Calculated properties

| Crystal | Space group | System | Method | Remark | Transition level above the bulk valence band (+1/-1, at the core) [eV] |
|---|---|---|---|---|---|
| InP | F-43m | Se on P's site at the P core of the 30° Shockley partial, Burgers vector 1/6⟨112⟩, line along ⟨110⟩, glide plane (111), core structure: glide set, with its core atoms paired along the line, one defect per 16.7 Å of line | HSE06 on r2SCAN geometries | not checked against measurements; includes the potential of a charged line, which depends on the cell | 0.74 |